Computed values

compound & symmetry & case & method & remark & result \\
\hline
PtLa2Se & #166 & - & r²SCAN & - & a-axis length 4.215 Å; cell parameter along the c axis 22.35 Å; ρ_calc 7.994 g cm⁻³; mean NN distance 3.020 Å; shortest interatomic distance 2.974 Å \\
IrFe7 & #139 & (100) facet, 4.0 Å film & HSE & doubtful: it includes the strain energy of another functional's geometry & surface energy per unit area 2.3 J m-2 \\
Nb3S4 & #176 & platinum substitutional on niobium, 1 in 12 & HSE & - & density of states within about 0.4 eV of the Fermi energy 0.264 states/eV per atom \\
Ca3SiO & #221 & - & GGA-PBEsol & - & reflectivity R(λ = 589 nm) 40.24 %; n(589 nm) 3.747; absorption index k at 589 nm 1.596; n(193 nm) 1.114; absorption index k at 193 nm 1.562 \\
WTa2Zr2C5 & #8 & neutral vacancy on the carbon sublattice (site 3 of 5), 30-atom cell, from the pure elements & PET-MAD-S 1.6 (machine-learned potential) & - & E_form 0.9 eV \\
Al25Te2P27 & #160 & far pair & BLYP & doubtful: it includes the strain energy of another functional's geometry & E(pair) − E(isolated defects) -0.200 eV \\
RhSrKH6 & #216 & iridium substitutional on rhodium, 1 in 8 & SevenNet-l3i5 (machine-learned potential) & - & ΔE_sub -0.5 eV \\
NiRh3Ca2 & #166 & - & HSEsol & - & density of states within about 0.4 eV of the Fermi energy 0.548 states/eV per atom \\
Ga2Al2NP3 & R3m & - & SevenNet-0+D3(BJ) (machine-learned potential) & - & modulus of rigidity (Hill average) 32.73 GPa; Hill Young's modulus E_H 87.85 GPa; elastic modulus C11 125.8 GPa; elastic modulus C12 68.67 GPa; elastic modulus C13 67.20 GPa; elastic modulus C33 190.4 GPa \\
Cu5Co2 & #71 & (100) facet, 3.7 Å film & LDA & - & E_vac − E_F 4.5 eV \\
VMo2WTe8 & #25 & neutral vanadium on the tellurium site (site 2 of 4), 24-atom cell & vdW-DF-cx & - & density of states within about 0.4 eV of the Fermi energy 0.453 states/eV per atom; spin polarisation in the vicinity of the Fermi level 7.22 %; total spin moment m_s of the cell 1.728 Bohr magnetons; maximum site-projected spin moment 0.786 Bohr magnetons \\
AgAu & #187 & (11-20) facet, 5.7 Å film & EAM (force field) & - & surface energy per unit area 1.1 J m-2 \\